Computed values

Within HSE06 on r2SCAN+rVV10 geometries, an unsupported 6-cation-layer (100) slab cleaved from ferroelectric o-ZrO2 (Pca21) (substitutions of 2 N for 3 O on both sides, 1 per 26 Å² cell on each, polar c-axis) (remark: this method missed its lab check; the k-mesh can miss a band edge) is found to have a bulk-referenced ionization potential (average of the two surfaces) of 8.76 eV.